## ScWN₃ (space group P2₁/m, no. 11), at 600 K
r²SCAN results
frequency below which heat is carried in 100 nm grains (50%): 90 cm-1
frequency below which heat is carried in 100 nm grains (90%): 317 cm-1

## ordered Cd₀.₅Zn₀.₅Te₀.₅Se₀.₅ (space group Cc, no. 9)
r2SCAN+rVV10 and r2SCAN results
remark: signs depend on the cell's orientation
piezoelectric strain coefficient (d31): -1.4 pC/N
piezoelectric strain coefficient (d32): 1.5 pC/N
piezoelectric strain coefficient (d33): -0.1 pC/N
piezoelectric strain coefficient (d35): 0.7 pC/N

## D024 TiNi₃, at 300 K
r²SCAN results
remark: metallic, and in good metals electrons carry most of the heat; the lattice part leaves out scattering by electrons, so may be too high
electronic thermal conductivity by Wiedemann Franz at 300 K: 31 W/(m K)
lattice thermal conductivity: 17 W/(m K)
isotopically pure lattice thermal conductivity: 19 W/(m K)
lattice thermal conductivity in 100 nm grains: 12 W/(m K)
lattice thermal diffusivity: 5.0 mm²/s
isochoric heat capacity: 3.32 MJ/(m³ K)
heat capacity weighted anharmonic linewidth percent of frequency: 0.38

## Ba₃InRhO₆ (space group R3̄c, no. 167)
HSE06 results
electronic permittivity: 4.46
refractive index: 2.11
birefringence: 0.170
reflectance below the gap: 0.128
electronic polarisability: 22.2 Å³ per formula unit

## RbHf₂(PO₄)₃ (space group R3̄c, no. 167), at 300 K
r²SCAN results
frequency below which heat is carried (50%): 62 cm-1
frequency below which heat is carried (90%): 194 cm-1

## Cs2AgInCl6 double perovskite (space group Fm-3m), electrons
r2SCAN+SOC results
highest power factor over relaxation time (300 K): 2.3 ×10¹⁰ W/(m K² s)
highest power factor over relaxation time (600 K): 6.3 ×10¹⁰ W/(m K² s)
highest power factor over relaxation time (900 K): 11 ×10¹⁰ W/(m K² s)

## Mn3TiS6 (space group R3), at 300 K
r²SCAN results
remark: metallic, and in good metals electrons carry most of the heat; the lattice part leaves out scattering by electrons, so may be too high
lattice thermal conductivity: 3.0 W/(m K)
isotopically pure lattice thermal conductivity: 3.0 W/(m K)
lattice thermal conductivity in 100 nm grains: 2.3 W/(m K)
lattice thermal diffusivity: 1.5 mm²/s
isochoric heat capacity: 2.08 MJ/(m³ K)
heat capacity weighted anharmonic linewidth percent of frequency: 2.9

## LaRhSn (space group P6̄2m, no. 189)
PBEsol+SOC results
resistivity at 300 K (a): 120 μΩ cm
resistivity at 300 K (c): 82 μΩ cm

## RbDy(SO₄)₂ (space group Pnna, no. 52)
r²SCAN results
rms displacement at 298 K (S, a): 0.080 Å
rms displacement at 298 K (S, b): 0.096 Å
rms displacement at 298 K (S, c): 0.075 Å
rms displacement at 298 K (O, a): 0.103 Å
rms displacement at 298 K (O, b): 0.113 Å
rms displacement at 298 K (O, c): 0.098 Å

## Ge3Te2Se (space group P3m1), electrons
r2SCAN+SOC results
remark: The undoped crystal's own electrons and holes change the coefficient by 10 μV/K or more up to 10¹⁸ per cm³ at 600 K and up to 10¹⁹ at 900 K, and the second set's often at heavier doping and lower temperature too. Those values hang on the gap, and on giving electrons and holes the same relaxation time. r2SCAN usually makes a gap too narrow. HSE06 gives these bands a gap of 0.57 eV
Seebeck coefficient at 600 K (doping 1e+18 per cm³): -360 μV/K
Seebeck coefficient at 600 K (doping 1e+19 per cm³): -348 μV/K
Seebeck coefficient at 600 K (doping 1e+20 per cm³): -186 μV/K
Seebeck coefficient at 600 K (doping 1e+21 per cm³): -115 μV/K

## Cu₂C₃S₃ (space group P1̄, no. 2)
r²SCAN results
remark: without LO-TO splitting
top optical phonon: 1499 cm-1

## Mg₂CdS₃ (space group Fdd2, no. 43)
r²SCAN results
band edge's slope at 300 K (valence edge at a fixed lattice): 0.44 meV/K
band edge's zero point shift (valence edge at a fixed lattice): 113 meV
band edge's shift at 300 K (valence edge at a fixed lattice): 206 meV

## ordered AgIn₀.₅Al₀.₅Te₂ (space group I4̄, no. 82), conduction-band electrons
r2SCAN+SOC results
Seebeck coefficient at 600 K (doping 1e+18 per cm³): -319 μV/K
Seebeck coefficient at 600 K (doping 1e+19 per cm³): -152 μV/K
Seebeck coefficient at 600 K (doping 1e+20 per cm³): -95 μV/K

## YGaF₆ (space group Fm3̄m, no. 225)
r²SCAN results
energy of formation: -3.65 eV/atom

## Na₂W₄O₁₃ (space group C2/m, no. 12), conduction-band electrons
HSE06+SOC results
Seebeck coefficient at 900 K (doping 1e+18 per cm³): -652 μV/K
Seebeck coefficient at 900 K (doping 1e+19 per cm³): -454 μV/K
Seebeck coefficient at 900 K (doping 1e+20 per cm³): -256 μV/K
Seebeck coefficient at 900 K (doping 1e+21 per cm³): -64 μV/K

## Na2UF6 (space group P-3)
r2SCAN+U and HSE06 results
strongest infrared line: 360 cm-1
strongest infrared line's intensity: 330 km/mol
total infrared intensity: 2246 km/mol
highest polar longitudinal frequency: 513 cm-1